Computed values

YSc3O6 (space group R-3); GGA-PBEsol (remark: doubtful: two programs disagree under PBEsol); imaginary part of the refractive index at 193 nm 1.054
ordered Cs$_2$GeCl$_2$I$_{0.5}$Br$_{1.5}$ (space group Amm2); HSE (remark: doubtful); imaginary part of the refractive index at 193 nm 0.567
Na2LiCu3C6 (space group R32); GGA-PBEsol; imaginary part of the refractive index at 193 nm 0.548
ScB$_3$N$_4$ (space group Amm2), Imm2 ordering; B3PW91 (remark: doubtful: a label or description may not fit the structure that was computed); imaginary part of the refractive index at 193 nm 1.051
ZnPbSe$_2$ (space group Pmc2$_1$); GGA-PBEsol; imaginary part of the refractive index at 193 nm 1.871
VNbLu$_2$O$_8$ (space group C2), pressurized to 4.5 GPa; GGA-PBEsol (remark: doubtful); imaginary part of the refractive index at 193 nm 1.150
Ba2TeSe2 (space group I4/mmm); SG4; imaginary part of the refractive index at 193 nm 1.865
ZnTa2O6 (space group P42/mnm), +1.5% biaxial strain in the (100) plane; GGA-PBEsol (remark: doubtful: two programs disagree under PBEsol); imaginary part of the refractive index at 193 nm 1.256